Computed values

| Formula | Symmetry | System | Theory | Remark | Result |
|---|---|---|---|---|---|
| Sr2CoSbO6 | I4/mmm | - | r2SCAN+U | - | hole mass (in the ab plane) 0.73 m_e |
| BaAcAlS4 | P21/m | - | HSE06 | - | computed least direct gap 3.05 eV; computed band gap with spin-orbit coupling 2.85 eV; computed least direct gap with spin-orbit coupling 3.05 eV |
| RbKTi4(PO4)6 | R-3 | - | r2SCAN shifted to the HSE06 gap | - | refractive index at 589 nm (across c) 1.86; refractive index at 589 nm (along c) 1.89 |
| KCeSeS | R3m | - | r2SCAN+rVV10 | - | net magnetic moment 0.2 μB/atom |
| HfIrPtZn | F-43m | 193Ir Mössbauer resonance | r2SCAN | - | isomer shift against Ir metal (Ir) 0.59 mm/s; quadrupole splitting (Ir) 0.00 mm/s |
| Cu3AuAl2 | I41/amd | - | r2SCAN | - | bulk modulus 148 GPa |
| K2LaSmSe4 | P2/m | - | r2SCAN+rVV10 shifted to the HSE06 gap | - | refractive index at long wavelengths 2.27; electronic permittivity 5.17; refractive index at 589 nm 2.43; birefringence at long wavelengths 0.134; birefringence at 589 nm 0.183; Abbe number 10 |
| C12H15FN2O4 | C2 | - | r2SCAN+rVV10 | - | electrons per atom (filled shells, C 2p) 2.6; band centre from the valence band top (filled shells, C 2p) -5.12 eV; electrons per atom (filled shells, H 1s) 0.6; band centre from the valence band top (filled shells, H 1s) -5.44 eV; electrons per atom (filled shells, O 2p) 4.7; band centre from the valence band top (filled shells, O 2p) -3.38 eV |
| Dy3Pt2Ga9 | Immm | - | r2SCAN | - | interband ε2 (0.5 eV) 33; interband ε2 (0.75 eV) 29; interband ε2 (1 eV) 33; interband ε2 (1.25 eV) 31; interband ε2 (1.5 eV) 29; interband ε2 (2 eV) 24 |
| CsLi2NbS4 | I-42m | - | r2SCAN+rVV10 | - | distance to the next valence band 0.00 eV |
| NaPbCu2Br6 | C2/c | - | r2SCAN+U+rVV10 | - | volume 29 Å³/atom |
| Ca2Co | Pnma | - | r2SCAN+rVV10 | - | volume 30 Å³/atom |
| Fe5Zn3 | Cmmm | - | r2SCAN | - | elastic constant (C11) 158 GPa; elastic constant (C12) 136 GPa; elastic constant (C13) 124 GPa; elastic constant (C22) 169 GPa; elastic constant (C23) 145 GPa; elastic constant (C33) 166 GPa |
| Au5Si | P1 | - | r2SCAN | - | computed band gap with spin-orbit coupling 0.00 eV |
| TiS2 | R-3m | - | r2SCAN with spin–orbit coupling | - | valence spin splitting 0.00 meV; valence spin splitting coefficient α 0.00 eV Å; conduction spin splitting 0.00 meV; conduction spin splitting coefficient α 0.00 eV Å |
| FeGeSbO6 | P42nm | - | r2SCAN+U | - | electron density of states mass 9.3 m_e; effective density of conduction states at 300 K 7.1e+20 per cm³; distance to the next conduction band of its spin 0.03 eV; hole mass 1.7 m_e; hole density of states mass 1.6 m_e; effective density of valence states at 300 K 5e+19 per cm³ |
| K3PdCl5 | P4/mbm | - | HSE06 | - | computed least direct gap 3.24 eV; computed band gap with spin-orbit coupling 3.14 eV |
| SmPdZn | P-62m | - | r2SCAN | - | shear modulus 28.2 GPa; Young's modulus 76.8 GPa; Poisson ratio 0.36; density 8.83 g/cm³; hydrostatic bulk modulus 91.7 GPa; universal anisotropy index 0.18 |
| K4Pa3NbO12 | Im-3m | - | r2SCAN | - | volume 16 Å³/atom |
| SrMg11Rh | C2/m | - | r2SCAN | - | states at the Fermi level per eV per atom of its element (Sr 4d) 1.48; states at the Fermi level per eV per atom of its element (Rh 4d) 0.58 |
| VOF2 | P1 | - | r2SCAN+U shifted to the HSE06 gap | - | computed onset above band gap 0.03 eV; onset of direct absorption at 10 per μm 2.87 eV; direct absorption at 589 nm 0.00 per μm; efficiency of an ideal solar cell 0.5 μm thick by direct absorption 7.8 % |
| Ti3AuAl2 | Cmmm | - | r2SCAN | - | net magnetic moment 0.0 μB/atom |
| CuZn2SeO6 | C2/c | - | r2SCAN shifted to the HSE06 gap | - | refractive index at long wavelengths 1.99; electronic permittivity 3.98; refractive index at 589 nm 2.05; birefringence at long wavelengths 0.107; birefringence at 589 nm 0.125; Abbe number 22 |
| C10H9Cl2N3Zn | P-1 | - | r2SCAN+rVV10 | - | nearest neighbours (N–H) 1.02 Å; nearest neighbours (C–H) 1.08 Å; nearest neighbours (C–N) 1.34 Å; nearest neighbours (Zn–N) 2.00 Å; nearest neighbours (Zn–Cl) 2.20 Å; nearest neighbours (H–Cl) 2.23 Å |
| Sc4CoPt | C2/c | - | r2SCAN | - | nearest neighbours (Sc–Co) 2.60 Å; nearest neighbours (Sc–Pt) 2.77 Å |
| CaPtIn6 | P4/mmm | - | r2SCAN | - | permittivity at 633 nm (ε1) -1.9; permittivity at 633 nm (ε2) 31 |
| LiCeOSe | P4/nmm | - | r2SCAN | - | field gradient Vzz (Li) -0.029 ×10²¹ V/m²; field gradient's asymmetry (Li) 0.12; quadrupole coupling size (Li) 0.028 MHz; highest NQR line (Li) 0.014 MHz; field gradient Vzz (O) -0.51 ×10²¹ V/m²; field gradient's asymmetry (O) 0.86 |
| Ag2HgGeS4 | I-42m | - | r2SCAN | - | electron mass (in the ab plane) 0.12 m_e; electron mass (along c) 0.17 m_e |
| LiPaBr5 | C2/c | - | r2SCAN+rVV10 | - | volume 35 Å³/atom |
| ErPtGe | Pnma | - | r2SCAN | - | nearest neighbours (Pt–Ge) 2.53 Å; nearest neighbours (Er–Pt) 2.97 Å |
| Ca2Al3Sn | R-3m | - | r2SCAN | - | reflectance (450 nm) 55 %; reflectance (550 nm) 58 %; reflectance (633 nm) 62 %; reflectance (650 nm) 62 % |
| Tl3La2DySe6 | C2/m | - | r2SCAN+rVV10 shifted to the HSE06 gap | 4f levels left out | computed onset above band gap 0.98 eV; onset of direct absorption at 10 per μm 3.50 eV; direct absorption at 589 nm 0.00 per μm; efficiency of an ideal solar cell 0.5 μm thick by direct absorption 4.3 % |